DFT results

B3LYP-D4/C-PCM gives the transition state in the aqueous cleavage of the Si-F bond of Si(SiH3)3-F (a cluster model of silicon after a halogen's etch) by acid hydrolysis with H3O⁺ (2 further explicit waters, etchant at 1 mol/L, direct path with no adduct; at this point: Si-O forms, Si-F breaks and H transfer) a length of the Si–F bond to the leaving group of 2.140 Å, an absolute value of the imaginary frequency of 170 cm^-1, a Si-O distance (forming bond) of 1.909 Å and an entering group–reaction centre–leaving group angle of 177 °.

LDA on r2SCAN+rVV10 geometries predicts that a shorted metal-ferroelectric-metal structure of Pca2_1 Hf0.5Zr0.5O2(001) with W(110) as top and bottom electrodes (8 cation planes thick, ordered alloy, bcc W strained to fit the film, abrupt single-domain model, polarization counted from cubic fluorite, with Nb in place of all the outermost cations and 1/2 O added for each outermost cation at its top interface, at the top electrode) (remark: the same calculation in r2SCAN+rVV10 missed its lab check; includes any change in the interface's bonding) has a change in the interfacial barrier EC − EF on ferroelectric switching (P away from minus toward the electrode) of 0.09 eV.

PBEsol ΔSCF on r2SCAN+rVV10 geometries predicts that a surface Zr atom (bonded to 6 O, and to N of the adsorbate; 1.5 Å below the adsorbate-free surface's top heavy atom) beside the adsorbed product of the step O-Hf(NMe2)3* + H2O → O-Hf(NMe2)2(OH)* + HNMe2 (earlier: Hf(NMe2)4 binds at O-H and loses NMe2 as HNMe2) on ZrO2(-111) (monoclinic, hydroxylated, bridging OH at 4.5 nm⁻²) (coverage 0.75 per nm²) (remark: its lab check passed, but had no case like this; its calibration, in a metal, may not carry over; the product may have lower forms; less sure for a transition metal in a compound) has a BE(Zr 3d5/2) relative to E_vac of the surface prior to adsorption (single-line experimental calibration) of 185.70 eV.

r2SCAN+rVV10 predicts that wurtzite AlN with Mg on 25% of the cation sites and Hf on 25% of the cation sites, with the dopants filling adjacent basal planes in turn (stress-free, Al24Mg12Hf12N48 cell) has an average Born effective charge of N perpendicular to the c axis of -2.67 e and a mean Z*33 of N (3 ∥ c) of -2.77 e.